First-principles data

GGA-PBE gives KZn2Ga (F-43m) a theoretical band gap E_g of 0.0 eV.
GGA-PBEsol predicts that Al3In2N7Sc2 (R3m, rhombohedral) ((0001)-plane biaxial strain: -1.5%) has a lattice constant a of 3.032 Å, a lattice constant c of 53.33 Å, a density ρ of 5.848 g/cm³, an average nearest-neighbour interatomic distance of 2.132 Å, a minimum first-shell distance around Al of 2.067 Å and a distance from aluminum to the furthest atom in its first coordination sphere of 2.101 Å.
PET-MAD-S 1.6 (machine-learned potential) gives N6Nb3Ta2Zr (C2/m, monoclinic) (at a pressure of 8 GPa) an average volume per atom of 11 Å³/atom.
GGA-PBEsol gives PdCoSi4 (R-3m) (at 10 GPa) a density of states N(E) averaged over approximately E_F ± 0.2 eV of 0.174 states/eV per atom.
r2SCAN+rVV10 gives ordered SnS1.5Se0.5 (Pmc21, orthorhombic) (-2% [010] uniaxial strain) a theoretical direct band gap of 1.039 eV.
PET-OMat-S (machine-learned potential) predicts that ZnCuSi2 (Pmn21) has an average volume per atom of 15 Å³/atom.
LDA (VWN) gives AuBiSSe (R3m, rhombohedral) a theoretical band gap E_g of 0.0 eV.
r²SCAN predicts that PbBi2TiO6 (Pmm2) has an average volume per atom of 17 Å³/atom.